Ni (space group Fm-3m), B step (close-packed, with a triangular microfacet) on the (111) surface, unreconstructed, one layer high, from the vicinal (221) surface with terraces 7.1 Å wide
functional: DFT (PBEsol)
remark: such dipoles came out smaller than the few measured ones
step dipole per period along the edge (positive values lower the work function): 0.164 D

W (space group #229), [0-11] step (for a miscut toward (100)) on the (211) surface, unreconstructed, one layer high, from the vicinal (411) surface with terraces 4.6 Å wide
functional: LDA on rescaled PBEsol geometries
remark: such dipoles came out smaller than the few measured ones
step dipole per period along the edge (positive values lower the work function): 0.151 D

Rh (space group Fm-3m), step along [1-12] on the (110) surface, unreconstructed, one layer high, from the vicinal (5 3 -1) surface with terraces 4.4 Å wide
functional: r²SCAN+rVV10 on rescaled PBEsol geometries
remark: run without spin, though a magnetic state lies lower; rough, as it depends on the slab's thickness; such dipoles came out smaller than the few measured ones
step dipole per period along the edge (positive values lower the work function): -0.030 D

TiN (space group #225), open step (edge ∥ [11-2]) on the (111) surface (N termination), unreconstructed, one layer high, from the vicinal (7 11 9) surface with terraces 13.4 Å wide, second lowest-energy edge termination in PBEsol at midway chemical potentials, whose least coordinated atom is N with 2 neighbours, stoichiometric
functional: LDA on rescaled PBEsol geometries
remark: such dipoles came out smaller than the few measured ones
step dipole per period along the edge (positive values lower the work function): 0.752 D